[HSE06] cubic calcium difluoride, (3 1 1) slab, 9.8 Å film: nearest-neighbor distance averaged over all atoms = 2.219 Å, z_max − z_min of the slab's atomic positions = 8.909 Å, shortest interatomic contact = 2.106 Å
[r2SCAN] Mg2Cd3Se2Te3 [I-4m2], (1 0 0) slab, 8.9 Å film: theoretical band-gap energy = 2.03 eV
[optPBE-vdW] Hf4Te3SH4Br4 [R3m]: formation energy = -1.09 eV/atom
[HSE06+D3] TaMoReS6 [Cm], sheet, 2 layers: valence band maximum below the vacuum level = 5.80 eV
[HSE06] HfSeTe [I-4m2]: theoretical largest energy gap near the Fermi level = 0.293 eV, theoretical HOMO-LUMO gap = 0.293 eV
[PBEsol] Sc2Pt9Ni [P4/mmm], tantalum at the scandium position, 1 in 4: DOS near E_F (about ±0.4 eV) = 0.946 states/eV per atom, spin polarization P close to the Fermi level = -16.15 %
[r2SCAN] Zr4Ti2BSb2 [Amm2]: cell volume per atom = 19.3 Å^3/atom
[MACE-MPA-0 (machine-learned potential)] Ni4Co2AuIn3 [Pm]: B_0 = 93 GPa